First-principles data

## CdF₂(110) (Fm3̄m)/BeTe(110) (F4̄3m) interface
r2SCAN+rVV10 with HSE06 band edges results
valence band lineup (film measured from the substrate): -4.43 eV
conduction band lineup (film measured from the substrate): -1.59 eV

## LiF(100) (Fm3̄m)/BaTiO₃(112̄0) (R3m) interface
r2SCAN+rVV10 with HSE06 band edges results
valence band lineup (film measured from the substrate): -2.44 eV
conduction band lineup (film measured from the substrate): 5.75 eV

## BaF₂(111) (Fm3̄m)/As₂Te₃(001) (C2/m) interface
r2SCAN+rVV10 with HSE06 band edges results
valence band lineup (film measured from the substrate): -4.27 eV
conduction band lineup (film measured from the substrate): 3.90 eV

## Fm-3m KF(100) on I4/mmm BaO2(001)
r2SCAN+rVV10 with HSE06 band edges results
valence band lineup (film measured from the substrate): -3.55 eV
conduction band lineup (film measured from the substrate): 0.993 eV

## Pmc21 AlGaN2(010) [wurtzite (10-10)] on R-3c TeO3(10-11)
r2SCAN+rVV10 with HSE06 band edges results
valence band lineup (film measured from the substrate): 2.08 eV
conduction band lineup (film measured from the substrate): 3.33 eV

## Fm-3m KI(100) on Pnna GeAsSe(001)
r2SCAN+rVV10 with HSE06 band edges results
valence band lineup (film measured from the substrate): -0.0659 eV
conduction band lineup (film measured from the substrate): 2.37 eV

## LiBr(100) (Fm3̄m)/Na₃AgO₂(001) (Ibam) interface
r2SCAN+rVV10 with HSE06 band edges results
valence band lineup (film measured from the substrate): -1.77 eV
conduction band lineup (film measured from the substrate): 2.07 eV

## Xe(110) (Fm3̄m)/AlSb(110) (F4̄3m) interface
r2SCAN+rVV10 with HSE06 band edges results
valence band lineup (film measured from the substrate): -3.38 eV
conduction band lineup (film measured from the substrate): 2.04 eV

## Fm-3m NaCl(110) on P63/m LaBr3(10-11), fit 2
r2SCAN+rVV10 with HSE06 band edges results
valence band lineup (film measured from the substrate): -1.17 eV
conduction band lineup (film measured from the substrate): 1.12 eV

## R-3m GaGeTe(0001) on P-3m1 La2O3(0001), fit 3
r2SCAN+rVV10 with HSE06 band edges results
valence band lineup (film measured from the substrate): 1.84 eV
conduction band lineup (film measured from the substrate): -2.63 eV

## AlSb(110) (F4̄3m)/MoTe₂(0001) (P6₃/mmc) interface
r2SCAN+rVV10 with HSE06 band edges results
valence band lineup (film measured from the substrate): 0.0102 eV
conduction band lineup (film measured from the substrate): 0.356 eV

## CaF₂(110) (Fm3̄m)/CuInS₂(110) (I4̄2d) interface
r2SCAN+rVV10 with HSE06 band edges results
valence band lineup (film measured from the substrate): -4.94 eV
conduction band lineup (film measured from the substrate): 3.37 eV

## SnO₂(100) (P4₂/mnm)/LaAlO₃(110) (Pm3̄m) interface
r2SCAN+rVV10 with HSE06 band edges results
valence band lineup (film measured from the substrate): -0.0978 eV
conduction band lineup (film measured from the substrate): -2.11 eV

## CsCl(100) (Pm3̄m)/Pb₂OClF(010) (Cmme) interface
r2SCAN+rVV10 with HSE06 band edges results
valence band lineup (film measured from the substrate): -1.11 eV
conduction band lineup (film measured from the substrate): 2.14 eV

## K₂SiF₆(110) (Fm3̄m)/BaSrTi₂O₆(100) (I4mm) [perovskite (110)] interface
r2SCAN+rVV10 with HSE06 band edges results
valence band lineup (film measured from the substrate): -3.26 eV
conduction band lineup (film measured from the substrate): 3.63 eV

## KMgF₃(100) (Pm3̄m)/NaCl(100) (Fm3̄m) interface
r2SCAN+rVV10 with HSE06 band edges results
valence band lineup (film measured from the substrate): -2.25 eV
conduction band lineup (film measured from the substrate): 0.860 eV

## InSb(110) (F4̄3m)/Sb₂S₃(100) (Pnma) interface
r2SCAN+rVV10 with HSE06 band edges results
valence band lineup (film measured from the substrate): 1.36 eV
conduction band lineup (film measured from the substrate): -0.335 eV

## BaZrO₃(110) (Pm3̄m)/BaSnO₃(110) (Pm3̄m) interface, lattice match 2
r2SCAN+rVV10 with HSE06 band edges results
valence band lineup (film measured from the substrate): 0.196 eV
conduction band lineup (film measured from the substrate): 2.29 eV

## MoTe₂(0001) (P6₃/mmc)/ZnSiO₃(110) (C2/c) interface
r2SCAN+rVV10 with HSE06 band edges results
valence band lineup (film measured from the substrate): 3.44 eV
conduction band lineup (film measured from the substrate): -0.898 eV

## GaP(110) (F4̄3m)/MgSiN₂(010) (Pna2₁) interface
r2SCAN+rVV10 with HSE06 band edges results
valence band lineup (film measured from the substrate): 1.70 eV
conduction band lineup (film measured from the substrate): -1.68 eV

## SiO₂(100) (I4̄2d)/SrZrO₃(110) (Pm3̄m) interface
r2SCAN+rVV10 with HSE06 band edges results
valence band lineup (film measured from the substrate): -1.58 eV
conduction band lineup (film measured from the substrate): 1.40 eV

## BaGeF₆(112̄0) (R3̄m)/Al₂O₃(0001) (R3̄c) interface
r2SCAN+rVV10 with HSE06 band edges results
valence band lineup (film measured from the substrate): -1.84 eV
conduction band lineup (film measured from the substrate): -1.48 eV

## SnF₄(001) (I4/mmm)/Al₂O₃(100) (C2/m) interface
r2SCAN+rVV10 with HSE06 band edges results
valence band lineup (film measured from the substrate): -4.67 eV
conduction band lineup (film measured from the substrate): -5.77 eV

## NaF(100) (Fm3̄m)/CdO(100) (Fm3̄m) interface
r2SCAN+rVV10 with HSE06 band edges results
valence band lineup (film measured from the substrate): -3.60 eV
conduction band lineup (film measured from the substrate): 4.36 eV

## ZnGa₂O₄(110) (Fd3̄m)/InP(110) (F4̄3m) interface
r2SCAN+rVV10 with HSE06 band edges results
valence band lineup (film measured from the substrate): -2.44 eV
conduction band lineup (film measured from the substrate): 0.602 eV

## Pnma CaTiO3(100) on Ia-3 Y2O3(110)
r2SCAN+rVV10 with HSE06 band edges results
valence band lineup (film measured from the substrate): -1.02 eV
conduction band lineup (film measured from the substrate): -2.78 eV

## SrTe(100) (Fm3̄m)/BaMg₂Bi₂(101̄1) (P3̄m1) interface
r2SCAN+rVV10 with HSE06 band edges results
valence band lineup (film measured from the substrate): -1.58 eV
conduction band lineup (film measured from the substrate): 0.0460 eV

## CaF₂(111) (Fm3̄m)/SrY₂O₄(100) (Pnma) interface, lattice match 2
r2SCAN+rVV10 with HSE06 band edges results
valence band lineup (film measured from the substrate): -4.26 eV
conduction band lineup (film measured from the substrate): -0.0656 eV

## Ge(111) (Fd3̄m)/Al₂O₃(0001) (R3̄c) interface
r2SCAN+rVV10 with HSE06 band edges results
valence band lineup (film measured from the substrate): 3.88 eV
conduction band lineup (film measured from the substrate): -3.64 eV
experimental value: the interface of Ge with Al2O3: conduction band offset = 2.1 eV (Al2O3's edge is the higher, film, ALD oxide, threshold extrapolated to zero field, Ge gap subtracted, internal photoemission)

## NaCl(110) (Fm3̄m)/HfGeTe₄(010) (Cmc2₁) interface
r2SCAN+rVV10 with HSE06 band edges results
valence band lineup (film measured from the substrate): -3.02 eV
conduction band lineup (film measured from the substrate): 3.02 eV

## ZrS₂(0001) (P3̄m1)/InN(112̄0) (P6₃mc) interface, lattice match 3
r2SCAN+rVV10 with HSE06 band edges results
valence band lineup (film measured from the substrate): -0.341 eV
conduction band lineup (film measured from the substrate): 0.646 eV

## CaCrO₄(100) (I4₁/amd)/As₂Te₃(001) (C2/m) interface
r2SCAN+rVV10 with HSE06 band edges results
valence band lineup (film measured from the substrate): -3.24 eV
conduction band lineup (film measured from the substrate): -0.350 eV